DFT results

Within r2SCAN with HSE06 band edges, a vacancy on the calcium sublattice in CaAgScS3 (No. 11) (remark: further charges may be stable) is found to have a charge-state transition level (+2/0) referenced to the VBM of 0.08 eV, a charge-state transition level (+2/0) under the CBM of 1.48 eV, a charge-state transition level (0/-2) referenced to the VBM of 0.16 eV and a charge-state transition level (0/-2) under the CBM of 1.40 eV.
Within r²SCAN, the (10-10) surface of ThFe5 (P6/mmm) (ending in Fe over 2 Fe and, on the other side, ending in ThFe over Fe) is found to have a γ_avg of 1.89 J m⁻² and a mean surface stress (fxx + fyy)/2 (tension positive) of 1.7 N/m.
Interstitial Te in SrCa2Te3 (Immm) (in the growth that favours it most) was studied in r2SCAN+rVV10 with HSE06 band edges, where its E_form at the VBM (q = +2) equals 2.01 eV, its E_form at the VBM (q = +1) equals 1.88 eV, its E_form at the VBM (q = 0) equals 1.98 eV, its E_form at the VBM (q = -1) equals 4.64 eV and its E_form at the VBM (q = -2) equals 7.17 eV.
Within DD-RSH-CAM, nitrogen on the oxygen site in Ca3Al2Si3O12 garnet (remark: further charges may be stable) is found to have a charge-state transition level (0/-1) referenced to the VBM of 4.81 eV and a charge-state transition level (0/-1) under the CBM of 4.37 eV.
Sr vacancy in Sr3Al2As4 (C2/c) (site 8f at 0.12 0.37 0.54) was studied in r2SCAN+rVV10 with HSE06 band edges (remark: further charges may be stable), where its charge-state transition level (-1/-2) referenced to the VBM equals 0.17 eV and its charge-state transition level (-1/-2) under the CBM equals 1.61 eV.
Within HSE06, scandium on the hafnium site complexed with yttrium on the hafnium site in ordered Hf0.5Zr0.5O2 (No. 7) (atomically ordered alloy) (remark: the host may rearrange around Sc_Hf–Y_Hf(+2); the host may rearrange around Sc_Hf(+1); the host may rearrange around Y_Hf(+1)) is found to have an E_bind for Sc_Hf^+1 + Y_Hf^+1 → (Sc_Hf-Y_Hf)^+2 (energy released on pairing) of 0.63 eV.
A native oxygen interstitial in HfOS (No. 198) was studied in r2SCAN with HSE06 band edges, where its number of unpaired electrons per defect of charge +2 equals 0.00, its number of unpaired electrons per defect of charge +1 equals 1, its number of unpaired electrons per defect of charge 0 equals 0.00 and its number of unpaired electrons per defect of charge -2 equals 0.00.
The (10-10) face of hexagonal BaVS3 (BaS-terminated, with 2 S beneath) was studied in r²SCAN, where its tensile surface stress τ averaged over in-plane directions equals 0.6 N/m.
The (110) face of NdFe4Al8 (No. 139) (terminated by a half layer of NdFe2, with 2 Al beneath) was studied in r²SCAN, where its vertical relaxation of surface iron (negative towards the centre of the slab) equals -0.15 angstrom and its vertical relaxation of surface neodymium (negative towards the centre of the slab) equals 0.02 angstrom.
The (100) face of Sr2NbO3N (No. 63) (O-terminated, with Sr beneath, from the bulk band edges) was studied in HSE06, where its valence band maximum below the vacuum level equals 3.4 eV.
Oxygen on the phosphorus site in Ca3Ga2P4 (No. 15) (8f (0.15, 0.09, 0.94)) was studied in r2SCAN with HSE06 band edges (remark: further charges may be stable), where its no-phonon line energy for hole trapping by the defect in charge state -1 equals 0.91 eV, its structural relaxation energy after a defect of charge -1 captures a hole equals 0.55 eV, its ⟨ħω⟩ (h⁺ capture, initial q = -1) equals 28 meV, its lower-bound Huang-Rhys factor for capture of a hole by the defect with charge -1 equals 19.7 and its classical hole capture barrier from the configuration coordinate diagram (initial charge -1) equals 0.06 eV.
The (101) surface of ThCo2Sn2 (P4/nmm) (ending in Th over CoSn) was studied in r²SCAN, where its vertical relaxation of surface thorium (negative towards the centre of the slab) equals -0.39 angstrom.